Computed values

## MgScZr [I4mm]
WC results
average volume per atom: 23 Å^3/atom

## Zn4SbP3Cl4 [Cm]
r2SCAN+rVV10 results
calculated minimum direct energy gap: 0.875 eV

## TiMo3N4 [P2/m]
r²SCAN results
lattice parameter a: 4.933 Å
cell parameter along the b axis: 2.858 Å
unit cell dimension c: 5.621 Å
density: 8.207 g/cc
average nearest-neighbor distance ⟨d_NN⟩: 2.150 Å
β (conventional cell): 90.17 degrees

## Mg2Cd2ZnSe5 [Imm2]
PBEsol results
remark: without LO-TO splitting
highest optical phonon frequency at Γ: 323 cm^-1

## ilmenite-type ZnGeO3 [R-3]
AK13 results
remark: doubtful
hole effective mass m_h* harmonically averaged over directions: 2.327 m0

## TlAlF6 [R-3]
vdW-DF-cx results
enthalpy of formation: -2.6 eV per atom

## Mg4Sn3 [Immm], +5.4% shear strain between [100] and [010]
TASK results
electronic density of states near the Fermi level (within about 0.2 eV): 0.322 states/eV per atom

## Li2PbCrO4 [I-42m]
SCAN results
magnetization M: 0.2 μB per atom

## BaCu2GeS4 [I-42m]
HSE06 results
energy at which optical absorption first reaches 10 per micrometre: 3.350 eV
optical reflectivity at a wavelength of 589 nm: 18.85 %
n at 589 nm: 2.534
imaginary refractive index (193 nm): 1.191

## Pb3MgS4 [P4/mmm], +1% biaxial strain in the (001) plane
SCAN results
calculated band-gap energy: 0.6 eV

## CsCl-type BaO [Pm-3m]
rigid-ion Morse (force field) results
average volume per atom: 18 Å^3/atom

## La4AsTe3 [Cmmm]
HSE06 results
enthalpy of formation: -1.9 eV per atom